## W2MoN3 in C2
DFT (r2SCAN) results
density of states within about 0.4 eV of the Fermi level: 0.530 states/eV per atom

## VSn2TaTe2Se6 in Pm
rev-vdW-DF2 results
density of states within about 0.4 eV of the Fermi level: 0.499 states/eV per atom
spin polarisation near the Fermi level: 15.29 %
largest spin moment on one atom: 0.649 μB
energy of mixing from VSn2TaSe8 and VSn2TaTe8 in the P2/m structure: -2.954 meV/atom

## ordered La2Cu3Zn0.5Cd0.5Sn4 in I-42m
DFT (PBEsol) results
density of states within about 0.4 eV of the Fermi level: 0.302 states/eV per atom
energy of mixing from La2Cu3ZnSn4 and La2Cu3CdSn4 in the P-4m2 structure: 0.505 meV/atom

## Cu7LaO12 in Im-3, substitutional zinc impurity at the copper site (ZnCu) (6-fold site), sublattice concentration 1/14
r2SCAN+rVV10+SOC results
density of states within about 0.4 eV of the Fermi level: 0.353 states/eV per atom